First-principles data

Formula, Case, Theory, Remark, Shortest bond from adsorbate Ru to surface Ru [Å], "d_min(O–Ru), adsorbate O to surface Ru [Å]", "d_min(C–Ru), adsorbate C to surface Ru [Å]", d_max(C-C) within the adsorbate [Å], Maximum Ru–O bond distance in the adsorbate [Å], Maximum C–O bond distance in the adsorbate [Å]
Ru(acac)3 adsorbed on Ru(10-15) precovered with 5.9 O per nm², "1.69 nm² cell, acac: acetylacetonate", rev-vdW-DF2, "the layer rearranges into a higher form than its reference, and a lower one may exist; the search may have missed a lower arrangement of the layer", 2.64, 2.05, 2.21, 1.51, 2.08, 1.37